First-principles data

Calculations on tetragonal Zr5Fe2Bi (I4/mcm) with r²SCAN yield a DOS at E_F with SOC of 0.77 per eV per atom. With r²SCAN, we obtain for orthorhombic Ca2Cu5Au5 (Pmmm) a DOS at E_F with SOC of 0.35 per eV per atom. With r²SCAN+rVV10, we obtain for Ag3Te2 (P4mm) a DOS at E_F with SOC of 0.37 per eV per atom. Calculations on tetragonal AgAu2Bi2 (P4/mbm) with r²SCAN yield a DOS at E_F with SOC of 0.35 per eV per atom. Calculations on monoclinic Ca3TaO6 (C2/m) with r²SCAN yield a DOS at E_F with SOC of 0.14 per eV per atom and a cohesive energy with SOC of 6.11 eV per atom. Calculations on monoclinic Ti6Pt5Ga (C2/m) with r²SCAN yield a DOS at E_F with SOC of 0.60 per eV per atom. With r²SCAN, we obtain for Cu2AgAu6 (C2/m) a DOS at E_F with SOC of 0.28 per eV per atom. Calculations on monoclinic LaRuSn2 (P21/m) with r²SCAN yield a DOS at E_F with SOC of 0.34 per eV per atom.